crystal & space group & system & method & ionisation energy [eV] \\
\hline
Ga$_{2}$In$_{2}$PSb$_{3}$(11$\bar{2}$0) surface & No. 156 & 6.5 Å thick & HISS+SOC & 5.47 \\
Al$_{2}$In$_{2}$PSb$_{3}$(010) surface & No. 8 & 8.7 Å thick & DFT-LDA & 5.10 \\
Cs$_{2}$SbOF$_{5}$(100) surface & No. 107 & 9.5 Å thick & r2SCAN+D3(BJ) & 6.31 \\
KLuO2 & R-3m & (11-20) surface, 6.7 Å film & r2SCAN meta-GGA & 3.79 \\